- L21 AuAgZn2: vdW-DF-cx compression modulus 145 GPa
- ordered Sn1.5Ge0.5Pb5 (R3m): PET-MAD-S 1.6 (machine-learned potential) compression modulus 35 GPa